HSE06 on r2SCAN geometries gives an O atom (bonded to 3 In; 3.89 Å from the defect) at interstitial H (charge -1; as a hydroxyl; nearest metals In at 2.6 Å, In at 2.6 Å, Ga at 2.7 Å, Ga at 2.8 Å and In at 2.8 Å) in amorphous InGaZnO4 of low density (5.24 g/cm³) (remark: such values missed their lab check; a learned potential made the glass; metals trap two of the electrons, and in HSE06 such forms are almost never as stable as charge +1) a ¹⁷O QCC (C_Q) of 5.24 MHz.